First-principles data

La2OS2, (010) surface slab, thickness t ≈ 8 Å (ordered-cell indices), Te substitution at the outermost S sites
functional: HISS
VBM depth below vacuum: 4.93 eV

(11-20)-oriented trigonal Sn2SrTe3 surface (space group P-3m1, no. 164), d_slab = 9.0 Å
functional: r2SCAN meta-GGA
VBM depth below vacuum: 4.43 eV

monoclinic SnPdSe4 (space group P2/m, no. 10), two-dimensional crystal, number of layers: 1
functional: r²SCAN+rVV10
VBM depth below vacuum: 5.92 eV

(11-20)-oriented rhombohedral GaCdSbTe surface (space group R3m, no. 160), d_slab = 4.4 Å
functional: TASK
VBM depth below vacuum: 5.35 eV

(110)-oriented wolframite-type MoFeO4 surface, d_slab = 3.6 Å
functional: HSE06 hybrid DFT
VBM depth below vacuum: 6.66 eV

(010)-oriented monoclinic SnGeSeTe surface (space group Cc, no. 9), d_slab = 4.2 Å
functional: DFT (PBEsol)
VBM depth below vacuum: 4.72 eV

(11-20)-oriented rhombohedral Cd3Mg2STe4 surface (space group R3m, no. 160), d_slab = 8.9 Å
functional: DFT (PBEsol)
VBM depth below vacuum: 5.53 eV

CaOBr, two-dimensional crystal
functional: DFT (PBEsol)
VBM depth below vacuum: 7.39 eV

KNaPdSe2 (space group Cmc21), (110) surface, 14.3 Å film
functional: r2SCAN meta-GGA
VBM depth below vacuum: 3.73 eV

TlCdSb (space group Pnma), (010) surface, 4.9 Å film
functional: rMS-RPBEl
VBM depth below vacuum: 3.72 eV

VMoWSe6, neutral Va_Se defect (next to 1 V and 2 W) in a sheet, 27-site supercell
functional: HSEsol
remark: doubtful: the k-mesh, or the interpolation on it, may be too coarse
VBM depth below vacuum: 5.82 eV

(101)-oriented tetragonal Ra2TeF2 surface (space group I4/mmm, no. 139), d_slab = 8.5 Å
functional: DFT (PBEsol)
VBM depth below vacuum: 2.57 eV

BaMg2FeH8 (space group P-3m1), (10-10) surface, 7.8 Å film
functional: DFT (PBEsol)
VBM depth below vacuum: 3.83 eV

(11-20)-oriented trigonal ZnHgSeTe surface (space group P3m1, no. 156), d_slab = 10.7 Å
functional: HSE06 hybrid DFT
VBM depth below vacuum: 5.57 eV

(100)-oriented tetragonal HgPdCs2Cl6 surface (space group I4/mmm, no. 139), d_slab = 14.8 Å
functional: DFT (PBEsol)
VBM depth below vacuum: 6.01 eV

(100)-oriented monoclinic Ba4SbI5 surface (space group C2/m, no. 12), d_slab = 10.1 Å
functional: optPBE-vdW
VBM depth below vacuum: 4.30 eV

(10-10)-oriented trigonal RhKRb2Cl6 surface (space group P-3m1, no. 164), d_slab = 12.1 Å
functional: r²SCAN+rVV10+SOC
VBM depth below vacuum: 5.45 eV

(100)-oriented orthorhombic AlGa2Sb3 surface (space group Cmc2_1, no. 36), d_slab = 19.4 Å
functional: r2SCAN meta-GGA
VBM depth below vacuum: 4.78 eV

(010)-oriented orthorhombic BaHOBr surface (space group Pnma, no. 62), d_slab = 8.6 Å
functional: DFT-LDA
VBM depth below vacuum: 6.40 eV

(111)-oriented cubic CrSc2H6 surface (space group Fm-3m, no. 225), d_slab = 7.5 Å
functional: r²SCAN+rVV10
VBM depth below vacuum: 3.19 eV

(010)-oriented monoclinic GaAuAg2F6 surface (space group C2/m, no. 12), d_slab = 4.3 Å
functional: r²SCAN+D3(BJ)-ATM
VBM depth below vacuum: 6.62 eV

(100)-oriented dittmarite-type KH2NiPO5 surface, d_slab = 5.5 Å
functional: HISS
VBM depth below vacuum: 7.27 eV

(100)-oriented orthorhombic ordered La2S0.5Se2.5 surface (space group Immm, no. 71), d_slab = 8.6 Å
functional: HSE06 hybrid DFT
VBM depth below vacuum: 5.63 eV

(11-20)-oriented rhombohedral TiZnF6 surface (space group R-3, no. 148), d_slab = 13.3 Å
functional: HSE06 hybrid DFT
VBM depth below vacuum: 10.23 eV

(010)-oriented monoclinic W2SrO6 surface (space group C2/m, no. 12), d_slab = 17.6 Å
functional: r2SCAN meta-GGA
VBM depth below vacuum: 6.23 eV

rhombohedral VTe2 (space group R3m, no. 160), two-dimensional crystal, thickness of 3 layers
functional: r²SCAN+D3(BJ)
remark: doubtful
VBM depth below vacuum: 5.15 eV

(100)-oriented tetragonal Sc4YN5 surface (space group I4/m, no. 87), d_slab = 14.4 Å
functional: MS2
VBM depth below vacuum: 3.53 eV

(100)-oriented orthorhombic Ag2S surface (space group P2_12_12_1, no. 19), d_slab = 8.8 Å
functional: r²SCAN+D3(BJ)
VBM depth below vacuum: 5.65 eV

half-Heusler LiZnAs (space group F-43m), (110) surface, 12.5 Å film
functional: r2SCAN meta-GGA
VBM depth below vacuum: 4.12 eV

(110)-oriented cubic OsSr2H6 surface (space group Fm-3m, no. 225), d_slab = 10.7 Å
functional: TASK
VBM depth below vacuum: 3.51 eV

HgPtCl6 (space group C2/m), sheet, 3 layers
functional: DFT-LDA
VBM depth below vacuum: 6.72 eV

(001)-oriented monoclinic NbGaO4 surface (space group P2/c, no. 13), d_slab = 4.9 Å
functional: HISS+SOC
VBM depth below vacuum: 8.83 eV